First-principles data

Task: estimate the r2SCAN result for PtRhRuMo [Pmmm].
Answer: width of hyperbolic range 0.00 eV and mean interband ε2 from 800 to 2500 nm 71